First-principles data

Compound	System	Functional	Remark	Result
one N atom replacing one O atom in amorphous In-Ga-Zn oxide (In:Ga:Zn atomic ratio 10:1:1)	at the position of a host O atom formerly bound to In (2.09 Å), In (2.15 Å) and In (2.18 Å)	HISS	a learned potential made the glass; not checked against measurements, and a related check on crystals missed; a single hole may be bound too weakly; one site in one model	transition level below conduction band (+1/0) 1.17 eV; transition level below conduction band (0/-1) 0.45 eV; transition level above valence band (+1/0) 1.81 eV; transition level above valence band (0/-1) 2.53 eV
O$_{2}$ interstitial in amorphous InGaZnO$_{4}$ with a low mass density of 5.24 g cm⁻³	site bordering a void, geometry at charge 0: spin-triplet O$_{2}$, one O without metal bonds, the other with d(O–Zn) = 2.40 Å	HSE06	a learned potential made the glass; not checked against measurements, and a related check on crystals missed; one site in one model	transition level below conduction band (0/-2) 0.37 eV; transition level below conduction band (0/-1) 0.55 eV; transition level below conduction band (-1/-2) 0.20 eV
O$_{2}$ molecule at an interstitial site in amorphous InGaZnO with an In:Ga:Zn ratio of 4:1:1	void-adjacent site, q = 0 geometry: triplet O$_{2}$, d(O–Zn) = 2.33 Å, no metal bond on the second O	DD-PBE0	a learned potential made the glass; not checked against measurements, and a related check on crystals missed; one site in one model	transition level below conduction band (0/-2) 0.69 eV; transition level below conduction band (0/-1) 0.62 eV; transition level below conduction band (-1/-2) 0.76 eV
hole-induced peroxide defect (self-trapped holes, net charge +2) in amorphous In-Ga-Zn oxide of atomic ratio In:Ga:Zn = 2:1:1	located within a few Å of an O atom contributing to the VBM, whose bonds were originally 1.92 Å to Zn and 2.06 and 2.13 Å to In	r2SCAN	a learned potential made the glass; not checked against measurements, and a related check on crystals missed; one site in one model	transition level below conduction band (+2/0) 1.22 eV; transition level above valence band (+2/0) 0.03 eV
O vacancy occupied by two H in amorphous In-Zn oxide with In:Zn = 1:5	averaged over sites	HSE06	a learned potential made the glass; not checked against measurements; the RPA puts such levels lower in energy	transition level below conduction band (+2/0) -0.54 eV; transition level below conduction band (+2/0, after any downhill hop at each charge) -0.57 eV
oxygen interstitial defect in amorphous In-Ga-Zn oxide of metal composition In:Ga:Zn = 3:1:1	site relaxing to a peroxide at q = 0, first O: d(O–In) = 2.19, 2.24 Å, second O: d(O–Zn) = 2.05 Å, d(O–In) = 2.21, 2.22 Å	HSE06	a learned potential made the glass; not checked against measurements, and a related check on crystals missed; the RPA puts such levels lower in energy; one site in one model	transition level below conduction band (0/-2) 0.59 eV
one F atom replacing one O atom in amorphous In-Ga-Zn oxide (In:Ga:Zn atomic ratio 2:1:3)	O site originally coordinated by two Zn at 1.88 and 1.92 Å and one In at 2.04 Å	HSE06	a learned potential made the glass; not checked against measurements; one site in one model	transition level below conduction band (+1/-1) -0.74 eV
(O$_{2}$)_i in a-GaZnO (Ga:Zn = 5:1)	site bordering a void, geometry at charge 0: spin-triplet O$_{2}$, both O atoms without metal bonds	r2SCAN	a learned potential made the glass; not checked against measurements, and a related check on crystals missed; one site in one model	transition level below conduction band (0/-2) 0.59 eV; transition level below conduction band (0/-1) 0.82 eV; transition level below conduction band (-1/-2) 0.36 eV